Computed values

crystal	space group	case	method	remark	result
Mg2ZnS3	Cmc21	-	the study of doping limits (r2SCAN, against HSE06's band edges)	-	n-type pinning energy below the CBM 0.28 eV; lowest Fermi level attainable by p-type doping, referenced to the VBM 0.21 eV
EuBe2N2	I4/mcm, No. 140	-	r2SCAN+rVV10	-	cell volume per atom 11.3 Å3/atom
germanium arsenide	C2/m, No. 12	-	HSE06+D3	-	cell volume per atom 21.8 Å3/atom
ordered Cd0.5Zn0.5Te	I-42d, No. 122	-	r²SCAN	-	modulus of elasticity in shear 19 GPa; Young modulus 50 GPa
Pu2Sn	P6_3/mmc, No. 194	-	r²SCAN	-	magnetization M 4.00 μB per atom
Zr2V6Sb9	P4/nmm, No. 129	-	r²SCAN	-	modulus of elasticity in shear 57 GPa; Young modulus 139 GPa
Ni3O2(BO3)	Pbam, No. 55	(101)-oriented surface	r²SCAN	-	surface formation energy 1.27 J/m^2
BiIn3Te3	Cm	-	r2SCAN+rVV10	-	mass density 5.99 g/cm^3; signed distance to the hull of all other phases (positive above) 89 meV/atom; cohesive energy of the solid 2.86 eV per atom
Sr8RhPa3F44	P1, No. 1	-	r²SCAN	the magnetic order is undecided	magnetization M 0.04 μB per atom
Zr3PbN	Cmcm, No. 63	-	r²SCAN	-	modulus of elasticity in shear 51 GPa; Young modulus 135 GPa
Th2MgGe2	P4/mbm, No. 127	-	r²SCAN	-	ΔHf -0.67 eV per atom
Ba3BP3O12	Ibca, No. 73	-	HSE	-	calculated band gap Eg 6.88 eV
K2FeC4O4	Fddd, No. 70	-	r²SCAN	-	hole polaron level above the VBM 1.77 eV; energy gain upon hole self-trapping 0.798 eV
Ag8Hg3Sn4TaSe16	P1, No. 1	-	HSE	-	calculated band gap Eg 0.39 eV
RuIr2Si2	P-3m1, No. 164	-	r²SCAN	-	modulus of elasticity in shear 109 GPa; Young modulus 285 GPa
PbBe35(CN2)36	I-42m, No. 121	-	HSE	-	bandgap calculated with spin–orbit coupling (SOC) 3.95 eV
Ti2AsTe2	R-3m, No. 166	-	GGA-PBEsol	-	K0 49 GPa
BSb	F-43m	face: (1 1 0)	a search for surface states (r2SCAN)	-	calculated portion of the bandgap spanned by surface states 0.63 eV; calculated extension of filled surface states into the gap from the valence band edge 0.00 eV; calculated in-gap extent of unoccupied surface states below the bulk CBM 0.63 eV
CdInPSe(01-18) slab	R3m, No. 160	-	r²SCAN	-	surface formation energy 0.53 J/m^2
Sc5Si2Bi2	Cmce	(100) surface	r²SCAN	-	vacuum work function 4.34 eV
NiV2Te2O10	P-1	element: O, u: V 2	r2SCAN+U with 2 eV on V	-	energy to create one oxygen vacancy on a crystal facet 1.60 eV
Mn3Nb6O11	P-3m1, No. 164	-	r2SCAN+U	-	mass density 6.08 g/cm^3; signed distance to the hull of all other phases (positive above) -39 meV/atom
Mg4NiRh3(0001) slab	R-3m, No. 166	spin-restricted	r²SCAN	-	surface formation energy 1.73 J/m^2
Hf2TcPd(211) slab	Fm-3m, No. 225	-	r2SCAN+rVV10	-	surface formation energy 2.61 J/m^2